* Ba2MnH7 (space group Cm, monoclinic): MS-B86bl energy of formation -0.34 eV per atom